Compound & Symmetry & System & Theory & Remark & ΔE_B(F 1s) relative to F_O (q = +1) [eV] & F 1s initial-state CLS vs. F_O (q = +1) [eV] & Final-state component of the F 1s CLS (vs. F_O with q = +1) [eV] \\
\hline
monoclinic HfO2 & P21/c & Ca on Hf's site next to interstitial F, charge -3, atom: F with 2 Hf at 2.20 to 2.21 Å, 7 O at 2.35 to 2.73 Å and 1 Ca at 2.47 Å, part of the defect & r2SCAN ΔSCF & such values missed their lab check, which had only other elements & -2.57 & -2.46 & -0.11 \\